amorphous HfO₂ with 6.7 OH/nm², tetrakis(dimethylamido)hafnium adsorbed on a full inhibitor layer of butyl(dimethylamino)dimethylsilane (bound by SiMe2(nBu)(NMe2) + H* → SiC6H15* + C2H7N; 2.5 per nm²), less one molecule per cell,, at a gas pressure of 10 Pa, in a 1.19 nm² simulation cell | transition-state theory on optB88-vdW//r²SCAN+rVV10 (remark: not checked against measurements; one patch of a glass that a learned potential made; with estimated vibrations) | log10 of the equilibrium fractional coverage by the intact molecule at 250 °C, ignoring reactions: -12.3
clean Ru(0001), tricarbonyl(trimethylenemethane)ruthenium adsorbed on a full inhibitor layer of benzenethiol (bound by PhSH → C6H5S* + ½ H2; 1.9 per nm²), less one molecule per cell,, at a gas pressure of 10 Pa, in a 1.57 nm² simulation cell | transition-state theory on optB88-vdW//r²SCAN+rVV10 (remark: not checked against measurements; with estimated vibrations) | log10 of the equilibrium fractional coverage by the intact molecule at 250 °C, ignoring reactions: 0.0
bare TiN(100), trimethylindium adsorbed on a full inhibitor layer of butanethiol (bound by BuSH → C4H9S* + ½ H2; 5.6 per nm²), 1.78 nm² cell, gas at 10 Pa | transition-state theory on r²SCAN+rVV10 (remark: not checked against measurements; its electronic state is in doubt; the reference layer relaxed to a lower form; with estimated vibrations) | log10 of the equilibrium fractional coverage by the intact molecule at 250 °C, ignoring reactions: -9.1
clean W(110), MoO2Cl2 adsorbed on a full inhibitor layer of aniline (bound by aniline → C6H6N* + ½ H2; 2.7 per nm²), at a gas pressure of 10 Pa, in a 1.48 nm² simulation cell | transition-state theory on optB88-vdW//r²SCAN+rVV10 (remark: not checked against measurements; with estimated vibrations) | log10 of the equilibrium fractional coverage by the intact molecule at 400 °C, ignoring reactions: 0.0
α-cristobalite SiO₂(101) slab terminated with NH₂ at 4.9 groups/nm², methoxo(methyl)bis(methylcyclopentadienyl)hafnium adsorbed, at a gas pressure of 10 Pa, in a 1.63 nm² simulation cell | transition-state theory on ωB97M-V//r²SCAN+rVV10 (remark: not checked against measurements; the slab has a lower form; the surface is metastable, as it has a lower form) | log10 of the equilibrium fractional coverage by the intact molecule at 250 °C, ignoring reactions: -5.5
clean Cu(111), Hf(NO3)4 adsorbed on a full inhibitor layer of aniline (bound by aniline → C6H6N* + ½ H2; 5.4 per nm²), less one molecule per cell,, at a gas pressure of 10 Pa, in a 1.48 nm² simulation cell | transition-state theory on r²SCAN+rVV10 (remark: not checked against measurements; with estimated vibrations) | log10 of the equilibrium fractional coverage by the intact molecule at 250 °C, ignoring reactions: -9.9